r²SCAN gives YPtSn2 [Cmcm] a N(E$_F$) with SOC of 0.30 per eV per atom.
r²SCAN predicts that Sc$_2$MgRh$_5$B$_2$ [P4/mbm, #127] has a small-sphere absorption in water over the 400–700 nm range of 15 μm²/μm³ and a small-sphere absorption in water over the 700–1350 nm range of 5.8 μm²/μm³.